Computed values

compound & symmetry & method & volume per atom [Å³ per atom] \\
\hline
Ag1 Cl1 Co1 Cs2 I5 & Cm & PBEsol & 36.1 \\
Fe2Pd3Ni7 & Cmmm & PET-OMat-S (machine-learned potential) & 12.2 \\